First-principles data

transition-state theory on optB88-vdW//r2SCAN+rVV10 (no better than guessing on published processes) predicts that the initial uptake of MoCl5 after the inhibitor butanethiol (100 Pa; a full layer wherever it stays) on amorphous MoO$_3$ surface (4.1 OH nm⁻²) representing the native oxide on Mo relative to the amorphous SiO$_2$ surface (4.1 OH nm⁻²) (precursor at 10 Pa) (remark: r2SCAN+rVV10 missed its lab check on sticking probabilities; first steps on ideal surfaces, not a film's selectivity; one patch of a glass that a learned potential made; the limits are for a further step that takes 1 s or no time; the slab has a lower form; this approach missed its lab check on selectivity; uptake on SiO2 may be too low; uptake on oxidised Mo is rough) has a lower limit of the base-10 logarithm of the rate of uptake on oxidised Mo relative to that on SiO$_2$ at 250 °C of -10.2, a lower limit of the base-10 logarithm of the rate of uptake on oxidised Mo relative to that on SiO$_2$ at 400 °C of -11.5, an upper bound on log10(r$_{ox}$-Mo/r_SiO$_2$) at 250 °C of 0.0 and an upper bound on log10(r$_{ox}$-Mo/r_SiO$_2$) at 400 °C of 0.4.